DFT-HSE06 predicts that BaSrHg2O4 (R-3m) has an E_f of -1.68 eV atom⁻¹.
r²SCAN+U predicts that LiAgFe₂O₄ (#164) has a mean atomic volume of 10.8 Å^3/atom.
DFT-r2SCAN predicts that NaPd₂GaO₆ (#63) has an E_f of -1.14 eV atom⁻¹.
DFT-PBE gives CaRe₂B₆ (#71) an E_f of -0.33 eV atom⁻¹.
DFT-r2SCAN predicts that NbNi₂ (#139) has a bulk modulus K of 218 GPa.
DFT-PBE gives BaSc₂O₄ (#11) an E_f of -3.29 eV atom⁻¹.
DFT-r2SCAN predicts that LaMn2Ge2 (I4/mmm) has an E_f of -0.65 eV atom⁻¹.
r²SCAN+rVV10 gives V₄Ni₅Sb₅ (#82) a calculated band gap of 0.00 eV.
r²SCAN+rVV10 predicts that LaSbSe (Pnma) has an E_f of -1.77 eV atom⁻¹.
HSEsol gives Cs₂AgCl₄ (#64) a mean atomic volume of 32.5 Å^3/atom.
DFT-HSE06 gives NaAlSi (#216) a calculated direct band gap of 1.85 eV.
r²SCAN+rVV10 gives CsLiRu₂O₆ (#162) a magnetic moment of 0.00 μ_B/atom.